{"compound": "RuPdP", "space_group": "F-43m", "method": "r2SCAN meta-GGA", "bulk modulus [GPa]": 226}
{"compound": "zeta′-Au5Sn", "method": "r2SCAN meta-GGA", "nearest neighbours (Au–Au) [Å]": 2.92, "nearest neighbours (Au–Sn) [Å]": 2.96}